Calculations on a-Al$_2$O$_3$/a-SiO$_2$ interface with a nearby oxygen vacancy (4.1 Å into the amorphous Al2O3 from interface 2, at a site bonded to 3 Al) with HISS (remark: one site in one model; shallow levels aren't counted; includes a wider rearrangement of the stack; a lower structure may be missing) yield a preferred charge state for a Fermi level at the valence band top of amorphous Al$_2$O$_3$ of 2 e and a stable charge state with the Fermi level at the conduction band minimum of a-Al$_2$O$_3$ of 0.00 e.